crystal  symmetry  functional  remark  calculated band gap [eV]
Ra2CaSeO6  Fm-3m  r²SCAN  -  2.7
Ba2Gd2Si4O13  #15  HSE06  -  6.7
RaEuHfZrO6  #216  HSE06  -  2.8
cesium beryllium oxide (Cs2Be2O3)  #14  HSE06  -  4.8
scandium zirconium telluride (ScZr2Te4)  #12  r2SCAN+rVV10  -  0.0
Zr-Cu-Sn compound Zr3Cu4Sn4  #71  HSE06  -  0.0
Nd2W2O7(TeO3)2  #2  r²SCAN  4f levels left out  3.6
CsTlTeF6  #143  HSE06  -  5.5
rubidium iron bromide (RbFeBr3)  #15  HSE06  -  3.8
rubidium manganese selenide (Rb2MnSe3)  #63  HSE06  -  0.0
SrCaU2O8  R-3m  HSE06  -  3.7
Bi2CoSnO6  P21/c  r2SCAN+U  -  3.1
cerium iron fluoride (CeFeF6)  #225  r2SCAN+U  -  0.4
Ca2La8Cr5Ti5O30  #2  r2SCAN+U  -  0.4
strontium rhodium nitride (Sr2RhN)  #123  HSE06  -  0.0
Ba-Sc-Bi compound Ba2ScBi2  #72  HSE06  -  0.0